{"compound": "Al10As7Ga2PSb4", "space_group": "Cm", "method": "optPBE-vdW", "alloy formation enthalpy from the P3m1 parent compounds GaAl5As4Sb2 and GaAl5P4Sb2 [meV atom⁻¹]": 4.403}